First-principles data

[RPBE ΔSCF on r²SCAN+rVV10 geometries] bare θ-TaN(0001), ending in Ta, surface Ta atom (bonded to 3 N, and to O of the adsorbate; level with the adsorbate-free surface's top heavy atom) beside reacted EtOH (split into C2H5O (on Ta) and H (on Ta)), at a coverage of 1.12/nm² (remark: its lab check passed, but had no case like this; the surface is metastable, as it has a lower form; its calibration, in a metal, may not carry over; other products may be lower): core-level Ta 4f7/2 binding energy (from the Fermi level, calibrated to one measured line) = 22.86 eV